## TaNb2N3 in Amm2, no. 38, neutral vacant Ta site (Va_Ta), pure-element reservoirs, 30-atom supercell
PBEsol results
formation energy E_f: 3.63 eV

## Sc2F3Br3 in R3, no. 146
PBE+D3(BJ) results
unit cell dimension a: 6.187 Å
c-axis length: 16.74 Å
calculated density: 3.470 g cm⁻³
mean nearest-neighbour (NN) spacing: 2.281 Å
average layer spacing d_avg: 5.581 Å

## MgZrRuGa in F-43m, no. 216
PBE results
average DOS within approximately ±0.4 eV of the Fermi level: 0.579 states/eV per atom

## CoCuAl2 in Cmmm
r2SCAN results
remark: doubtful: it includes the strain energy of another functional's geometry
formation energy: -0.20 eV atom⁻¹

## ordered In0.4Ga0.6As in R3m, no. 160, (11-20) facet, film thickness 4.1 Å
PBE results
E_vac − E_VBM: 5.19 eV

## B1 sodium iodide
PET-OMat-S+D3(BJ) (machine-learned potential) results
formation energy: -1.54 eV atom⁻¹
measured: formation enthalpy = -288 kJ/mol (298 K)

## Pb5S3Te2 in R-3m, (11-20) surface, 6.5 Å film
LDA results
work function: 4.55 eV

## Ru in Im-3m
PBE results
unit cell dimension a: 3.053 Å
calculated density: 11.79 g cm⁻³
mean nearest-neighbour (NN) spacing: 2.644 Å
mean separation ⟨d⟩ between ruthenium and its 8 closest neighbors: 2.644 Å
measured: Ru (P63/mmc): density = 12370 kg/m³ (293 K)

## ordered Ga0.5Al0.125In0.375P in Pm, no. 6
PBE results
remark: doubtful: it includes the strain energy of another functional's geometry
formation energy: -0.35 eV atom⁻¹

## In2GaAs3 in I-4m2, no. 119
HSE06 results
calculated bandgap: 0.63 eV

## TiCu in P-6m2, no. 187, neutral Ti on the Cu site (Ti_Cu), 36-atom supercell
PBE results
average DOS within approximately ±0.4 eV of the Fermi level: 1.037 states/eV per atom

## nickel cobalt sulfide in I41/amd, no. 141, Au-for-Ni substitution (Au_Ni), 1 in every 4 substituted
SevenNet-l3i5 (machine-learned potential) results
substitution energy: 0.79 eV